DFT results

- aluminum (Al) in Fm-3m, No. 225, substitutional-interstitial Ru-N pair (Ru on the Al site), 108-site supercell, pair separation 4.29 Å, 1 common host neighbor, N coordinated by 4 Al: r2SCAN change in relaxation volume upon pair formation 0.6 Å³, max. displacement of a matrix atom 0.17 Å, Bader charge on Ru -3.35 e, shortest ruthenium-aluminum distance 2.66 Å, Ru off-site displacement 0.01 Å, Bader charge on N -2.47 e
- ruthenium (Ru) in P6_3/mmc, No. 194, H_i–H_i defect pair, 96-site supercell, H–H distance 4.25 Å, no shared host neighbors, each H coordinated by 6 Ru: r2SCAN change in relaxation volume upon pair formation -0.1 Å³, max. displacement of a matrix atom 0.04 Å, Bader charge on H -0.20 e, shortest hydrogen-ruthenium distance 1.93 Å
- copper (Cu) in Fm-3m, No. 225, C_i–P_Cu defect pair, supercell of 108 sites, d_pair = 1.75 Å, no host neighbors in common, CN(C–Cu) = 4: r2SCAN change in relaxation volume upon pair formation -0.3 Å³, max. displacement of a matrix atom 0.10 Å, Bader charge on C -1.32 e, shortest carbon-copper distance 1.97 Å, Bader charge on P 0.28 e, shortest phosphorus-copper distance 2.27 Å
- iridium (Ir) in Fm-3m, No. 225, H_i-O_Ir defect pair (O off-center), supercell: 108 sites, separation: 4.22 Å, shared host neighbors: none, Ir neighbors: 6 for H, 3 for O: r2SCAN change in relaxation volume upon pair formation 0.1 Å³, max. displacement of a matrix atom 0.11 Å, Bader charge on H 0.00 e, shortest hydrogen-iridium distance 1.86 Å, Bader charge on O -0.79 e, shortest oxygen-iridium distance 2.00 Å